Simulation summary

Task: estimate the HSE06 on r2SCAN+rVV10 geometries result for aluminum and phosphorus co-doped Hf0.5Zr0.5O2, antipolar orthorhombic phase (Pbca), at 3.12% and 3.12% of cation sites, respectively (cell and ions relaxed to zero stress, single Hf15Zr15AlPO64 SQS cell) (remark: not checked against measurements).
Answer: energy relative to the polar orthorhombic Pca2_1 phase 9.1 meV per formula unit

Task: estimate the HSE06 on r2SCAN+rVV10 geometries result for antipolar orthorhombic (Pbca) Hf0.5Zr0.5O2 with Ga on 6.25% of the cation sites and P on 6.25% of the cation sites (stress-free, one quasi-random Hf14Zr14Ga2P2O64 cell) (remark: not checked against measurements).
Answer: energy relative to the polar orthorhombic Pca2_1 phase 38.7 meV per formula unit

Task: estimate the DFT (r2SCAN) result for t-phase Hf0.5Zr0.5O2 (space group P42/nmc) with 6.25 cation% Ge and 6.25 cation% Ce (cell and ions relaxed to zero stress, single Hf14Zr14Ge2Ce2O64 SQS cell) (remark: the same calculation in r2SCAN+rVV10 missed its lab check).
Answer: energy relative to the polar orthorhombic Pca2_1 phase -30.9 meV per formula unit

Q: What does HSE06 on r2SCAN+rVV10 geometries give for monoclinic ZrO2 (P21/c) alloyed with Ba and Ta at 6.25% and 12.5% of the metal sites, respectively (cell and ions relaxed to zero stress, single Zr26Ta4Ba2O64 SQS cell) (remark: not checked against measurements)?
A: The energy relative to the polar orthorhombic Pca2_1 phase is -69.6 meV per formula unit.

Task: estimate the DFT-PBEsol result for monoclinic HfO2 (P21/c) alloyed with Mg and W at 6.25% and 6.25% of the metal sites, respectively (cell and ions relaxed to zero stress, single Hf28Mg2W2O64 SQS cell) (remark: not checked against measurements).
Answer: energy relative to the polar orthorhombic Pca2_1 phase -54.5 meV per formula unit

Q: What does DFT (r2SCAN) give for t-phase Hf0.5Zr0.5O2 (space group P42/nmc) with 6.25 cation% Mg and 6.25 cation% W (cell and ions relaxed to zero stress, single Hf14Zr14Mg2W2O64 SQS cell) (remark: the same calculation in r2SCAN+rVV10 missed its lab check; the tetragonal cell is distorted, and is tetragonal only on average)?
A: The energy relative to the polar orthorhombic Pca2_1 phase is 20.4 meV per formula unit.

Task: estimate the DFT (LDA) result for tetragonal (P42/nmc) Hf0.5Zr0.5O2 with La on 6.25% of the cation sites, Ce on 3.12% of the cation sites and compensating vacancies on 1.56% of the O sites (stress-free, one quasi-random Zr15Hf14La2CeO63 cell) (remark: the same calculation in r2SCAN+rVV10 missed its lab check).
Answer: energy relative to the polar orthorhombic Pca2_1 phase -3.8 meV per formula unit

Task: estimate the HSE06 on r2SCAN+rVV10 geometries result for non-polar orthorhombic (Pbcn) Hf0.5Zr0.5O2 with Ta on 12.5% of the cation sites and N on 6.25% of the anion sites (stress-free, one quasi-random Hf14Zr14Ta4O60N4 cell) (remark: not checked against measurements).
Answer: energy relative to the polar orthorhombic Pca2_1 phase 11.2 meV per formula unit

Task: estimate the DFT (r2SCAN) result for monoclinic HfO2 (P21/c) alloyed with Y and P at 3.12% and 3.12% of the metal sites, respectively (cell and ions relaxed to zero stress, single Hf30YPO64 SQS cell) (remark: not checked against measurements).
Answer: energy relative to the polar orthorhombic Pca2_1 phase -56.1 meV per formula unit

Q: What does HSE06 on r2SCAN+rVV10 geometries give for P42/nmc-phase Hf0.5Zr0.5O2 whose cation sites are 6.25% Na and whose O sites are 4.69% vacant, the vacancies compensating the dopant (cell and ions relaxed to zero stress, single Hf15Zr15Na2O61 SQS cell) (remark: the same calculation in r2SCAN+rVV10 missed its lab check; the tetragonal cell is distorted, and is tetragonal only on average)?
A: The energy relative to the polar orthorhombic Pca2_1 phase is -48.9 meV per formula unit.

Task: estimate the DFT (LDA) result for monoclinic P21/c Hf0.75Zr0.25O2 doped with 3.12% Ti on the cation sites (cell and ions relaxed to zero stress, single Hf23Zr8TiO64 SQS cell) (remark: not checked against measurements).
Answer: energy relative to the polar orthorhombic Pca2_1 phase -49.0 meV per formula unit

Q: What does DFT-PBEsol give for Pbcn-phase HfO2 with Al and Mo substituting 6.25% and 3.12% of the cations, respectively (cell and ions relaxed to zero stress, single Hf29Al2MoO64 SQS cell) (remark: not checked against measurements)?
A: The energy relative to the polar orthorhombic Pca2_1 phase is 28.5 meV per formula unit.

Task: estimate the DFT-PBEsol result for cation–anion co-doped tetragonal HfO2 (P42/nmc) with Gd on 6.25% of cation sites and F on 3.12% of anion sites (cell and ions relaxed to zero stress, single Hf30Gd2O62F2 SQS cell) (remark: the same calculation in r2SCAN+rVV10 missed its lab check).
Answer: energy relative to the polar orthorhombic Pca2_1 phase 62.3 meV per formula unit

Task: estimate the r2SCAN+rVV10 result for t-phase ZrO2 (space group P42/nmc) with 3.12 cation% Zn and 3.12 cation% W (cell and ions relaxed to zero stress, single Zr30ZnWO64 SQS cell) (remark: this method missed its lab check).
Answer: energy relative to the polar orthorhombic Pca2_1 phase 11.6 meV per formula unit

Q: What does HSE06 on r2SCAN+rVV10 geometries give for zinc and molybdenum co-doped ZrO2, antipolar orthorhombic phase (Pbca), at 3.12% and 3.12% of cation sites, respectively (cell and ions relaxed to zero stress, single Zr30ZnMoO64 SQS cell) (remark: not checked against measurements)?
A: The energy relative to the polar orthorhombic Pca2_1 phase is -4.4 meV per formula unit.

Q: What does r2SCAN+rVV10 give for tetragonal (P42/nmc) ZrO2 with Nb on 6.25% of the cation sites and N on 3.12% of the anion sites (stress-free, one quasi-random Zr30Nb2O62N2 cell) (remark: this method missed its lab check)?
A: The energy relative to the polar orthorhombic Pca2_1 phase is 22.0 meV per formula unit.

Task: estimate the r2SCAN+rVV10 result for O-deficient, C-doped monoclinic HfO2 (P21/c), 3.12% of anion sites holding C and 3.12% of O sites empty for charge neutrality (σ = 0, Hf32C2O60 supercell) (remark: not checked against measurements).
Answer: energy relative to the polar orthorhombic Pca2_1 phase -67.6 meV per formula unit

Task: estimate the DFT (r2SCAN) result for monoclinic Hf0.5Zr0.5O2 (P21/c) alloyed with Mg and Ta at 3.12% and 6.25% of the metal sites, respectively (cell and ions relaxed to zero stress, single Zr15Hf14Ta2MgO64 SQS cell) (remark: not checked against measurements).
Answer: energy relative to the polar orthorhombic Pca2_1 phase -54.6 meV per formula unit

Task: estimate the DFT (LDA) result for tetragonal (P42/nmc) Hf0.5Zr0.5O2:N,F with anion-site concentrations of 1.56% N and 1.56% F (cell and ions relaxed to zero stress, single Hf16Zr16O62NF SQS cell) (remark: the same calculation in r2SCAN+rVV10 missed its lab check).
Answer: energy relative to the polar orthorhombic Pca2_1 phase 42.2 meV per formula unit

Task: estimate the DFT (r2SCAN) result for (Sc, H)-codoped ZrO2 in the antipolar Pbca structure (6.25% cation and 3.12% anion substitution, respectively) (cell and ions relaxed to zero stress, single Zr30Sc2O62H2 SQS cell) (remark: not checked against measurements).
Answer: energy relative to the polar orthorhombic Pca2_1 phase -8.4 meV per formula unit

Q: What does DFT (r2SCAN) give for t-phase ZrO2 (space group P42/nmc) with 12.5 cation% La and 6.25 cation% W (cell and ions relaxed to zero stress, single Zr26La4W2O64 SQS cell) (remark: the same calculation in r2SCAN+rVV10 missed its lab check; the tetragonal cell is distorted, and is tetragonal only on average)?
A: The energy relative to the polar orthorhombic Pca2_1 phase is -35.2 meV per formula unit.

Q: What does HSE06 on r2SCAN+rVV10 geometries give for ZrO2 in the monoclinic P21/c phase, anion-codoped with N (3.12% of anion sites) and Cl (3.12% of anion sites) (σ = 0, Zr32O60N2Cl2 supercell) (remark: not checked against measurements)?
A: The energy relative to the polar orthorhombic Pca2_1 phase is -70.2 meV per formula unit.

Task: estimate the DFT (r2SCAN) result for monoclinic ZrO2 of space group P21/c doped with Sc at a 3.12% cation-site fraction and Cl at a 1.56% anion-site fraction (cell and ions relaxed to zero stress, single Zr31ScO63Cl SQS cell) (remark: not checked against measurements).
Answer: energy relative to the polar orthorhombic Pca2_1 phase -48.0 meV per formula unit

Q: What does DFT (r2SCAN) give for tetragonal (P42/nmc) ZrO2:N,H with anion-site concentrations of 3.12% N and 3.12% H (σ = 0, Zr32O60N2H2 supercell) (remark: the same calculation in r2SCAN+rVV10 missed its lab check)?
A: The energy relative to the polar orthorhombic Pca2_1 phase is 24.8 meV per formula unit.

Q: What does HSE06 on r2SCAN+rVV10 geometries give for Mg-doped monoclinic Hf0.25Zr0.75O2 (P21/c) with Mg on 3.12% of cation sites and charge-compensating vacancies on 1.56% of O sites (cell and ions relaxed to zero stress, single Zr24Hf7MgO63 SQS cell) (remark: not checked against measurements)?
A: The energy relative to the polar orthorhombic Pca2_1 phase is -64.7 meV per formula unit.

Task: estimate the HSE06 on r2SCAN+rVV10 geometries result for calcium and tungsten co-doped Hf0.5Zr0.5O2, antipolar orthorhombic phase (Pbca), at 3.12% and 3.12% of cation sites, respectively (cell and ions relaxed to zero stress, single Hf15Zr15CaWO64 SQS cell) (remark: not checked against measurements).
Answer: energy relative to the polar orthorhombic Pca2_1 phase -9.8 meV per formula unit

Q: What does DFT (r2SCAN) give for magnesium and tantalum co-doped ZrO2, antipolar orthorhombic phase (Pbca), at 6.25% and 12.5% of cation sites, respectively (cell and ions relaxed to zero stress, single Zr26Ta4Mg2O64 SQS cell) (remark: not checked against measurements)?
A: The energy relative to the polar orthorhombic Pca2_1 phase is -3.0 meV per formula unit.

Task: estimate the DFT (r2SCAN) result for monoclinic (P21/c) ZrO2 with Sc on 9.38% of the cation sites and V on 9.38% of the cation sites (stress-free, one quasi-random Zr26Sc3V3O64 cell) (remark: not checked against measurements).
Answer: energy relative to the polar orthorhombic Pca2_1 phase -37.3 meV per formula unit

Task: estimate the HSE06 on r2SCAN+rVV10 geometries result for monoclinic (P21/c) Hf0.5Zr0.5O2 with Eu on 6.25% of the cation sites and compensating vacancies on 1.56% of the O sites (stress-free, one quasi-random Hf15Zr15Eu2O63 cell) (remark: not checked against measurements).
Answer: energy relative to the polar orthorhombic Pca2_1 phase -50.1 meV per formula unit

Task: estimate the HSE06 on r2SCAN+rVV10 geometries result for the nonpolar Pbcn phase of HfO2 with 6.25% cation-site Y and 3.12% anion-site H substitution (cell and ions relaxed to zero stress, single Hf30Y2O62H2 SQS cell) (remark: not checked against measurements).
Answer: energy relative to the polar orthorhombic Pca2_1 phase 20.3 meV per formula unit

Task: estimate the HSE06 on r2SCAN+rVV10 geometries result for Hf0.5Zr0.5O2:Al,Ti (P21/c monoclinic), Al on 6.25% and Ti on 3.12% of cation sites, compensating vacancies on 1.56% of O sites (cell and ions relaxed to zero stress, single Zr15Hf14Al2TiO63 SQS cell) (remark: not checked against measurements).
Answer: energy relative to the polar orthorhombic Pca2_1 phase -58.8 meV per formula unit

Task: estimate the HSE06 on r2SCAN+rVV10 geometries result for Pbcn-phase HfO2 with Ba and Mo substituting 6.25% and 6.25% of the cations, respectively (cell and ions relaxed to zero stress, single Hf28Ba2Mo2O64 SQS cell) (remark: not checked against measurements).
Answer: energy relative to the polar orthorhombic Pca2_1 phase -40.4 meV per formula unit